First-principles data

LDA run on isoferroplatinum (FePt3) (remark: not the ground state) finished: atomic orbital magnetic moment (most magnetic element) = 0.114 μ_B
rVV10 run on rhombohedral Fe2Sb3 (R-3c), ε_biax = +1.5% in the (0001) plane (remark: doubtful) finished: atomic orbital magnetic moment (most magnetic element) = 0.053 μ_B, total energy per atom referenced to zero strain = 3.743 meV atom⁻¹, average in-plane stress (tensile positive) = 1.802 GPa
LDA run on MnNi2Ga (P4/mmm) finished: atomic orbital magnetic moment (most magnetic element) = 0.027 μ_B
PBEsol run on IrCo3 (Imm2) finished: atomic orbital magnetic moment (most magnetic element) = 0.081 μ_B
r2SCAN run on tetragonal FeNi4Zn2Sn (P4/mmm) (remark: not the ground state; doubtful) finished: atomic orbital magnetic moment (most magnetic element) = 0.063 μ_B
PBEsol run on CoNi2Pd (P4/mmm), +2% biaxial strain in the (001) plane finished: atomic orbital magnetic moment (most magnetic element) = 0.079 μ_B, total energy per atom referenced to zero strain = 6.423 meV atom⁻¹, average in-plane stress (tensile positive) = 4.241 GPa
PBEsol run on tetragonal FeCo2Ni (I-4m2) finished: atomic orbital magnetic moment (most magnetic element) = 0.049 μ_B
PBEsol run on tetragonal FeCo2Al (P4/mmm), in the FeCo2Sn lattice finished: atomic orbital magnetic moment (most magnetic element) = 0.065 μ_B
PBEsol run on tetragonal MnPd2Al (I4/mmm), in the MnPd2Ga lattice finished: atomic orbital magnetic moment (most magnetic element) = 0.026 μ_B
r2SCAN run on Ir3Co (I4/mmm), -1% uniaxial strain along [001] (remark: doubtful) finished: atomic orbital magnetic moment (most magnetic element) = 0.038 μ_B, total energy per atom referenced to zero strain = 1.606 meV atom⁻¹, uniaxial tensile stress (negative in compression) = -3.834 GPa
PBEsol run on cubic CoV (Pm-3m), uniaxially strained by -1% along [110] finished: atomic orbital magnetic moment (most magnetic element) = 0.037 μ_B, total energy per atom referenced to zero strain = 0.666 meV atom⁻¹, uniaxial tensile stress (negative in compression) = -1.800 GPa
LDA run on tetragonal VMnAl2 (P4/mmm), ε_biax = +1.5% in the (001) plane finished: atomic orbital magnetic moment (most magnetic element) = 0.041 μ_B, total energy per atom referenced to zero strain = 2.926 meV atom⁻¹, average in-plane stress (tensile positive) = 2.583 GPa
PBEsol run on tetragonal TaTiCoIn (P4mm), in the HfTiCoIn lattice finished: atomic orbital magnetic moment (most magnetic element) = 0.053 μ_B
PBEsol run on cubic TiOsFeAl (F-43m), ε_biax = +3.6% in the (001) plane finished: atomic orbital magnetic moment (most magnetic element) = 0.076 μ_B, total energy per atom referenced to zero strain = 34.43 meV atom⁻¹, average in-plane stress (tensile positive) = 11.67 GPa
PBEsol run on orthorhombic CoPd (Pmma), ε_biax = -3% in the (001) plane finished: atomic orbital magnetic moment (most magnetic element) = 0.079 μ_B, total energy per atom referenced to zero strain = 27.71 meV atom⁻¹, average in-plane stress (tensile positive) = -12.19 GPa
PBEsol run on full-Heusler MnCo2Al, ε_biax = +1.5% in the (001) plane finished: atomic orbital magnetic moment (most magnetic element) = 0.015 μ_B, total energy per atom referenced to zero strain = 4.305 meV atom⁻¹, average in-plane stress (tensile positive) = 4.104 GPa